Simulation summary

the Au (110)/WS2 monolayer junction was studied in r2SCAN+rVV10, where its unrelaxed work of separation W_sep equals 0.687 J/m², its interlayer distance equals 2.532 angstrom, its WF of the contact equals 5.010 eV and its shift of the vacuum level caused by the 2D overlayer equals -0.541 eV.